According to r²SCAN+rVV10, a fully strained (unrelaxed in-plane) epitaxial Co layer on Ir(100) (remark: this method missed its lab check on wetting; the reference is hcp Co, though this method puts fcc lower) has an energy change per atom on transferring metal from its unstrained bulk to monolayer 1 (negative when it wets) of -0.29 eV, a film growth energy per atom for monolayer 2, referenced to the relaxed bulk metal of 0.09 eV, a film growth energy per atom for monolayer 3, referenced to the relaxed bulk metal of -0.05 eV and a Δγ for the first monolayer, bulk-metal reference of -0.64 J/m2.